First-principles data

At the HSE06 ΔSCF on r²SCAN+rVV10 geometries level, a Cl atom (in Cl2Hf; bonded to Hf; accepting an H bond from O) of the adsorbed product of the step O-H* + O-HfCl3* → (O)2HfCl2* + HCl (earlier: HfCl4 binds at O-H and loses Cl as HCl) on a-HfO2 with OH coverage of 6.7 nm⁻² (coverage 0.84 per nm²) (remark: its lab check passed, but had no case like this; one small patch, and a learned potential made the glass; the product may have lower forms) shows a Cl 2p3/2 binding energy (referenced to the vacuum level of the adsorbate-free surface, calibrated to one measured line) of 203.04 eV.

According to r²SCAN ΔSCF on r²SCAN+rVV10 geometries, a Cl atom (bonded to Al; accepting an H bond from O; one of 2 alike) of intact adsorbed AlCl3 on α-quartz-type SiO2(10-10) with a vicinal silanol density of 7.6 per nm² (coverage 0.76 per nm²) (remark: its lab check passed, but had no case like this) has a Cl 2p3/2 binding energy (referenced to the vacuum level of the adsorbate-free surface, calibrated to one measured line) of 205.05 eV.

At the r²SCAN ΔSCF on r²SCAN+rVV10 geometries level, a Cl atom (bonded to Al) of intact adsorbed AlCl3 on hydroxylated monoclinic ZrO2(-111) surface (4.5 bridging OH/nm²) (coverage 0.75 per nm²) (remark: its lab check passed, but had no case like this; a bond of the surface opens) shows a Cl 2p3/2 binding energy (referenced to the vacuum level of the adsorbate-free surface, calibrated to one measured line) of 202.66 eV.

According to PBEsol ΔSCF on r²SCAN+rVV10 geometries, a Cl atom (bonded to Si) of intact adsorbed SiCl3 on bare Cu(111) slab (coverage 1.14 per nm²) (remark: its lab check passed, but had no case like this) has a Cl 2p3/2 binding energy (referenced to the Fermi level, calibrated to one measured line) of 199.02 eV.

According to PBEsol ΔSCF on r²SCAN+rVV10 geometries, a Cl atom (in Cl3Hf; bonded to Hf; one of 3 alike) of reacted HfCl4 (split into Cl3HHfO (with OH from the slab, on O) and Cl (on Ge)) on Ge(100)-(2×1), with one OH and one H on each dimer, and every OH on the same side of the row (coverage 0.78 per nm²) (remark: its lab check passed, but had no case like this; other products may be lower) has a Cl 2p3/2 binding energy (referenced to the vacuum level of the adsorbate-free surface, calibrated to one measured line) of 203.68 eV.

At the RPBE ΔSCF on r²SCAN+rVV10 geometries level, a Cl atom (bonded to Si, and to Ti of the surface; Cl-Si 2.17 Å, Cl-surface Ti 2.71 Å) of intact adsorbed SiMeCl3 on bare (100) face of TiN (coverage 0.86 per nm²) (remark: its lab check passed, but had no case like this; at best metastable, as a reacted form is lower) shows a Cl 2p3/2 binding energy (referenced to the Fermi level, calibrated to one measured line) of 200.03 eV.

At the RPBE ΔSCF on r²SCAN+rVV10 geometries level, a Cl atom (in Cl3OW; bonded to W, and to Ir of the surface; one of 3 alike) of reacted WOCl4 (split into Cl3OW (on Ir and O) and Cl (on Ir)) on O-covered Ir(111) (0.25 ML, fcc sites, 2×2) (coverage 0.98 per nm²) (remark: its lab check passed, but had no case like this; other products may be lower) shows a Cl 2p3/2 binding energy (referenced to the Fermi level, calibrated to one measured line) of 198.76 eV.

According to HSE06 ΔSCF on r²SCAN+rVV10 geometries, a Cl atom (bonded to Zr; one of 4 alike) of intact adsorbed ZrCl4 on AlN(10-10), with one NH2 on each top Al and one H on each top N (coverage 1.08 per nm²) (remark: its lab check passed, but had no case like this) has a Cl 2p3/2 binding energy (referenced to the vacuum level of the adsorbate-free surface, calibrated to one measured line) of 202.49 eV.

At the RPBE ΔSCF on r²SCAN+rVV10 geometries level, a Cl atom (bonded to Si and Co of the surface) of reacted MoOCl4 (split into Cl2MoO (on Co and Si), Cl (on Si) and Cl (on Co and Si)) on clean CoSi2(111) surface with Si–Co–Si trilayer termination (coverage 0.91 per nm²) (remark: its lab check passed, but had no case like this; other products may be lower) shows a Cl 2p3/2 binding energy (referenced to the Fermi level, calibrated to one measured line) of 198.86 eV.

According to PBEsol ΔSCF on r²SCAN+rVV10 geometries, a Cl atom (bonded to Al, and to Zn of the surface; Cl-Al 2.46 Å, Cl-surface Zn 2.63 Å) of intact adsorbed AlCl3 on hydroxylated wurtzite ZnO(0001) (5.6 bridging OH/nm²) (coverage 0.92 per nm²) (remark: its lab check passed, but had no case like this; the slab has an unscreened polarization field; partly dissociated, with a bond stretched by over 18%; the slab's own field lowers the top's lines by roughly 0.2 eV against the substrate's; at best metastable, as a reacted form is lower; a bond of the surface opens) has a Cl 2p3/2 binding energy (referenced to the vacuum level of the adsorbate-free surface, calibrated to one measured line) of 201.43 eV.

According to RPBE ΔSCF on r²SCAN+rVV10 geometries, a Cl atom (bonded to Ta of the surface; one of 3 alike) of reacted SnCl4 (split into Cl2Sn (on Ta) and 2 × Cl (on Ta)) on bare, distorted (100) surface of cubic TaN (coverage 0.65 per nm²) (remark: its lab check passed, but had no case like this; the thin slab distorts; the surface is metastable, as it has a lower form; the slab is probably too thin, so it may be 0.4 eV off; other products may be lower) has a Cl 2p3/2 binding energy (referenced to the Fermi level, calibrated to one measured line) of 198.57 eV.

According to PBEsol ΔSCF on r²SCAN+rVV10 geometries, a Cl atom (in BCl2; bonded to B, and to Co of the surface; one of 2 alike) of the adsorbed product of the step BCl3 → BCl2* + Cl* on bare Co(0001) (coverage 1.19 per nm²) (remark: its lab check passed, but had no case like this; the product may have lower forms) has a Cl 2p3/2 binding energy (referenced to the Fermi level, calibrated to one measured line) of 199.12 eV.

At the PBEsol ΔSCF on r²SCAN+rVV10 geometries level, a Cl atom (in Cl3Ti; bonded to Ti; accepting an H bond from O) of the adsorbed product of the step O-H* + TiCl4 → O-TiCl3* + HCl on β-phase Ga2O3 (010) facet with a hydroxyl layer of 5.8 terminally bound and 5.8 bridge-bonded OH per nm² (coverage 0.73 per nm²) (remark: its lab check passed, but had no case like this; the product may have lower forms) shows a Cl 2p3/2 binding energy (referenced to the vacuum level of the adsorbate-free surface, calibrated to one measured line) of 203.93 eV.

According to r²SCAN ΔSCF on r²SCAN+rVV10 geometries, a Cl atom (bonded to Al, and to Ti of the surface; one of 2 alike) of intact adsorbed AlCl3 on clean anatase TiO2(101) (coverage 0.86 per nm²) (remark: its lab check passed, but had no case like this) has a Cl 2p3/2 binding energy (referenced to the vacuum level of the adsorbate-free surface, calibrated to one measured line) of 204.48 eV.